First-principles data

r²SCAN, averaged at 300 K predicts that LiCuHfS3 (space group Cmc21) has a mean hole effective mass mh* of 1.21 m₀.

phonons alone in r²SCAN, at 300 K predicts that CaNiGeN (space group P4/nmm) has a r2SCAN electron mean free path at 300 K of 9.1 nm.

hybrid DFT (HSE06) gives Na2TlBiSe4 (space group R-3m) a computed VBM–CBM gap of 1.0 eV.

hybrid DFT (HSE06) predicts that BiCl₃ (space group P-3) has a computed minimum vertical gap between the valence and conduction bands of 4.75 eV.

r²SCAN+D4 predicts that PoS₂ (space group P-3m1) has a minimum same-k energy spacing between the topmost valence band and the next near the valence band maximum of 0.77 eV, a smallest principal effective mass of holes of 0.61 m₀, a hole effective mass in the heaviest direction of 0.69 m₀ and a vertical energy spacing from the valence band edge to the next band below of 0.88 eV.

r²SCAN+rVV10 predicts that Ca₄O₃ (space group R-3m) has a Q_LSP (−ε′/ε″) at 633 nm of 0.00 and an optical reflectance for 633 nm light of 16 %.

DFT (r2SCAN) predicts that CsBr₂F (space group P4/mmm) (remark: without LO-TO splitting) has a highest phonon wavenumber at q = 0 (without LO–TO splitting) of 276 cm-1.

DFT (r2SCAN) predicts that Th₂Ge (space group I4/mcm) has a net spin moment of 0.0 μB per atom.

r²SCAN+rVV10 predicts that Ga₂CrS₄ (space group C2/m) has a computed minimum vertical gap between the valence and conduction bands of 0.25 eV.

hybrid DFT (HSE06) predicts that Sr₃AlHO₄ (space group I4/mcm) has a computed VBM–CBM gap of 6.0 eV.

DFT (r2SCAN) predicts that Ti₅B₄N₃ (space group P-3m1) has an atomic volume of 9 Å³ per atom.

DFT (r2SCAN) predicts that stannite Cu₂ZnSiTe₄ has an atomic volume of 27 Å³ per atom.